Calculated properties

With r2SCAN with a full core hole, we obtain for an O atom (neighbours In at 2.07 Å (which has 6 O), In at 2.09 Å (5 O), In at 2.11 Å (6 O)) in amorphous InZnO_x (In/Zn = 2/1) (quenched structure 2, no defects, broadening of 1 eV, energy axis shifted so the ZnO peak matches experiment) (remark: not checked against measurements; a learned potential made the glass) an O K-edge XAS peak cross-section (1st of 3 peaks) of 0.85 Mb, a σ_abs at O K-edge peak 2 of 3 of 0.73 Mb and an O K-edge XAS peak height (absolute cross section, 3rd of 3 peaks) of 0.72 Mb.